When the reaction HfI4 → HfI3* + I* on bare cubic TaN(100), distorted (10 Pa gas pressure, 1.54 nm² cell) is calculated with transition-state theory on r2SCAN+rVV10 (remark: this method missed its lab check on sticking probabilities; a structure isn't fully relaxed; its electronic state is in doubt; the ideal slab's distortion is peculiar to this cell; the product can fall back, so it assumes a further step that takes 1 s; the product is barely a minimum), the lg(r_net / s⁻¹) per site, competing pathways excluded, T = 150 °C is -7.1, the lg(r_net / s⁻¹) per site, competing pathways excluded, T = 250 °C is -5.6, the lg(r_net / s⁻¹) per site, competing pathways excluded, T = 350 °C is -4.6 and the lg(r_net / s⁻¹) per site, competing pathways excluded, T = 450 °C is -3.9. When an In atom (bonded to 6 O; to 5 O without the defect; 3.76 Å from the defect) at an O vacancy holding one H (charge -1; as H on metal; the missing O was bonded to 1 In, 1 Ga and 2 Zn; nearest metals Zn at 2.0 Å, In at 2.1 Å, Zn at 2.3 Å, Ga at 2.4 Å and Zn at 2.9 Å) in non-crystalline In–Ga–Zn oxide with [In]:[Ga]:[Zn] = 5:1:6 is calculated with r2SCAN meta-GGA (remark: such values missed their lab check, which had only other elements; a learned potential made the glass; it may ionize in a larger cell; metals trap two of the electrons, and in HSE06 such forms are almost never as stable as charge +1; the sign means little, as η is near 1), the ¹¹⁵In quadrupole coupling C_Q (eQV_zz/h) is -172 MHz and the asymmetry parameter η of the electric field gradient tensor is 0.93. When Mg solute at the Σ17 (530)[001] symmetrical tilt GB in bcc Mo (0.87 nm² per solute atom) is calculated with DFT (PBEsol) (remark: the same calculation in r2SCAN missed its lab check), the segregation energy at the most stable site, relative to a substitutional site in bulk Mo (negative = favorable segregation) is -0.29 eV. When the reaction IrCl(CO)3(g) + 1/6 (CH3)2NNH2(g) → Ir(s) + 1/3 HCN(g) + 3 CO(g) + HCl(g) is calculated with RPBE//rev-vdW-DF2 (remark: this method missed its lab check, putting depositions too far uphill), the electronic reaction energy ΔE_r is 2.45 eV, the ΔG at 200 °C with each gas at 1 bar is 0.11 eV, the ΔG at 300 °C with each gas at 1 bar is -0.32 eV and the ΔG at 400 °C with each gas at 1 bar is -0.75 eV. When gaseous PO2H⁺ (doublet, cation of: hydridodioxophosphorus) is calculated with ωB97X-D3(BJ), the maximum Hirshfeld atomic spin population for O is 0.88 and the Hirshfeld atomic spin population of hydrogen is 0.02. When Y at an interstitial site (Yᵢ) in diamond cubic Si (charge 0, spin 3/2, about Td symmetry, nucleus: Si with 4 Si at 2.35 Å, 9.73 Å from the atom with the most spin, mean of 12 alike) is calculated with PBEsol on HSE06 geometries (remark: the ground state is unsure; probably depends on the cell's size; the isotropic part lacks core polarization), the ²⁹Si Fermi contact term is -4.17 MHz and the anisotropic ²⁹Si hyperfine constant b (A∥ = a + 2b) is -0.04 MHz. When Ru at an interstitial site (Ruᵢ) in hawleyite (CdS) is calculated with r2SCAN meta-GGA (remark: the spin is unsure; a lower state may be missing), the unpaired-spin count for q = +3 is 5, the unpaired-spin count for q = +2 is 4, the unpaired-spin count for q = +1 is 3, the unpaired-spin count for q = 0 is 2, the μ_Ru in the PAW sphere at defect charge state q = +3 is 3.12 Bohr magnetons and the μ_Ru in the PAW sphere at defect charge state q = +2 is 2.77 Bohr magnetons. When a Zn atom (bonded to 4 O; 3.50 Å from the defect) at an O vacancy holding one H (charge -1; as H on metal; the missing O was bonded to 2 In and 2 Zn; nearest metals Zn at 1.6 Å, Zn at 2.2 Å, In at 2.3 Å, In at 2.6 Å and Zn at 3.1 Å) in amorphous InGaZnO4 is calculated with LAK on r2SCAN geometries (remark: such values missed their lab check; a learned potential made the glass; it may ionize in a larger cell; metals trap two of the electrons, and in HSE06 such forms are almost never as stable as charge +1; includes a lasting rearrangement of the glass), the ⁶⁷Zn quadrupole coupling constant (C_Q) is 14.3 MHz. When Cl at an interstitial site (Clᵢ) in Al₂Lu in Fd-3m is calculated with r2SCAN meta-GGA, the relaxation volume in a 192-site supercell is 26.2 Å3 and the nearest defect atom–Al distance is 2.25 angstrom. We ran RPBE//rev-vdW-DF2 on the transfer of CH₃CH(CH₃)NC(CH₂)NCH(CH₃)CH₃ from adsorbed Ni(CH₃CH(CH₃)NC(CH₂)NCH(CH₃)CH₃) onto the Si-terminated NiSi₂(111) surface leaving Ni as an adatom (remark: no saddle was found on the path; the top lies below the separated reactants or products) and found that its maximum energy along the proposed reaction path, relative to the adsorbed reactant is -0.07 eV. We ran r2SCAN meta-GGA on an In atom (bonded to 5 O; 2.71 Å from the defect) at an O vacancy holding one H (charge +1; as H on metal; the missing O was bonded to 2 In and 1 Zn; nearest metals Zn at 1.8 Å, In at 2.1 Å, Zn at 2.7 Å, In at 2.7 Å and Zn at 2.9 Å) in a-InZnO (In:Zn = 1:3) (remark: not checked against measurements; a learned potential made the glass; includes a lasting rearrangement of the glass; without the cell's charged background, about 0.2 eV higher per unit of positive charge; with the core hole its sign may differ) and found that its ΔE_B(In 1s, initial state) with respect to the pristine-film In average is 0.11 eV and its initial-state chemical shift of the In 1s XPS binding energy from the same atom's defect-free value is 0.42 eV. We ran HSE06 hybrid DFT on Cr at an interstitial site (Crᵢ) in 3C-SiC in F-43m and found that its r_min(Cr–C), charge state q = +3 is 1.90 angstrom, its r_min(Cr–C), charge state q = +2 is 1.92 angstrom and its r_min(Cr–C), charge state q = +1 is 1.97 angstrom.